According to r2SCAN on r2SCAN+rVV10 geometries, a surface Hf atom (bonded to 6 O, and to O of the adsorbate; 3.0 Å below the adsorbate-free surface's top heavy atom) beside the adsorbed product of the step O-Hf(C5H5)(NMe2)2* + H2O → O-Hf(C5H5)(NMe2)(OH)* + HNMe2 (earlier: HfCp(NMe2)3 binds at O-H and loses NMe2 as HNMe2) on HfO2 (amorphous, 6.7 surface OH per nm²) (0.84 nm⁻² coverage) (remark: one small patch, and a learned potential made the glass; the product may have lower forms) has an atoms-in-molecules (AIM) charge on Hf in the ground state of 2.69 e and a Bader charge on core-ionised Hf, counting the hole's positive charge of 2.83 e.